Calculated properties

Formula, Symmetry, System, Method, Remark, Result
NbMo2, Cmmm, -, HISS, -, density of states within about 0.2 eV of the Fermi level 0.403 states/eV per atom
V3B2, P4/mbm, -, DFT-LDA, -, density of states within about 0.2 eV of the Fermi level 0.361 states/eV per atom
MnPd5, P4/mmm, -, r2SCAN meta-GGA, not the ground state, density of states within about 0.2 eV of the Fermi level 0.975 states/eV per atom; spin polarisation near the Fermi level 40.04 %; largest spin moment on one atom 4.175 μB
Sr2PtZn, R3m, -, HSE06 hybrid DFT, -, density of states within about 0.2 eV of the Fermi level 0.502 states/eV per atom; mean Fermi velocity 6.004 10⁵ m/s
TiPt2In, Fm-3m, on the lattice of TiNi2In, DFT-LDA, -, density of states within about 0.2 eV of the Fermi level 0.731 states/eV per atom; mean Fermi velocity 3.852 10⁵ m/s
YZrPt, P4/nmm, -, HSE06 hybrid DFT, -, density of states within about 0.2 eV of the Fermi level 0.759 states/eV per atom; shear modulus (Hill average) 35.70 GPa; Young's modulus (Hill average) 95.73 GPa; elastic constant C11 153.7 GPa; elastic constant C12 56.14 GPa; elastic constant C13 78.78 GPa
VIr2Zn, P4/mmm, "+2% biaxial strain in the (001) plane, other dimensions held", DFT (PBEsol), -, "density of states within about 0.2 eV of the Fermi level 0.776 states/eV per atom; mean Fermi velocity 4.826 10⁵ m/s; energy relative to the unstrained cell 17.98 meV/atom; mean in-plane stress, positive in tension 10.17 GPa"
MoHf2C3, P3m1, -, MS2, -, density of states within about 0.2 eV of the Fermi level 0.604 states/eV per atom
CoNi3S4, P-43m, -, DFT (PBEsol), -, density of states within about 0.2 eV of the Fermi level 0.752 states/eV per atom; spin polarisation near the Fermi level 26.00 %; shear modulus (Hill average) 27.55 GPa; Young's modulus (Hill average) 71.80 GPa; elastic constant C11 116.3 GPa; elastic constant C12 33.08 GPa
Ti2VAu, Ama2, -, DFT (PBEsol), "doubtful: the average over energy may be far from the value at the Fermi level itself, and can even change the other way", density of states within about 0.2 eV of the Fermi level 0.802 states/eV per atom
Ta5Pt, Cmmm, -, HSE06 hybrid DFT, -, density of states within about 0.2 eV of the Fermi level 0.611 states/eV per atom
ZrSn6, Fm-3m, at the lattice parameters of ZrIn6, r2SCAN meta-GGA, "doubtful: the k-mesh, or the interpolation on it, may be too coarse", density of states within about 0.2 eV of the Fermi level 0.624 states/eV per atom